Simulation summary

tetragonal Ni2Si (#139), on the lattice of Pt2Si | SevenNet-0 (machine-learned potential) (remark: doubtful; without LO-TO splitting) | top optical phonon 229 cm⁻¹
CaMgHfGe2 (Cmmm) | MACE-MPA-0 (machine-learned potential) (remark: without LO-TO splitting) | top optical phonon 238 cm⁻¹
Sc2Se2Te, sheet, +1.2% biaxial strain in its plane | r²SCAN (remark: without LO-TO splitting) | top optical phonon 266 cm⁻¹
rhombohedral Ba2BiSbO6, -0.8% biaxial strain in the (10-10) plane | GGA-PBEsol (remark: without LO-TO splitting) | top optical phonon 661 cm⁻¹